Calculated properties

- PtCu (space group P-6m2), (11-20) surface, 4.1 Å film: PW91 (remark: doubtful: it includes the strain energy of another functional's geometry) surface energy 2.1 J m-2
- NiCoIrSi6 (space group I4mm), (100) surface, 3.9 Å thick layer: r²SCAN E_vac − E_F 4.7 eV
- In5NP2As2 (space group R3m): PET-OMat-S (machine-learned potential) E_f -0.1 eV per atom
- In2Ga3As5 (space group R3m), (11-20) surface, 4.1 Å film: GGA-PBE (remark: doubtful: it includes the strain energy of another functional's geometry) surface energy 0.4 J m-2